Calculated properties

At the PBEsol0 level, Li4Ge2S5O (Cm) (remark: doubtful: it includes the strain energy of another functional's geometry) shows an excess enthalpy over a mechanical mixture of Imm2 Li2GeO3 and Imm2 Li2GeS3 of 87.56 meV/atom. According to PBEsol0, Li2GeSO2 (Cc) (remark: doubtful: it includes the strain energy of another functional's geometry) has an excess enthalpy over a mechanical mixture of Imm2 Li2GeO3 and Imm2 Li2GeS3 of 112.7 meV/atom.